Calculated properties

Al(C2H5)3 adsorbed on Al-terminated θ-CuAl2(001) precovered with 1.1 acac per nm², 1.83 nm² cell, acac: acetylacetonate by optB88-vdW//rev-vdW-DF2 (remark: the same calculation in rev-vdW-DF2 missed its lab check on clean surfaces; the surface itself rearranges; it may split as it lands) => adsorbate binding energy (negative = attractive) -1.58 eV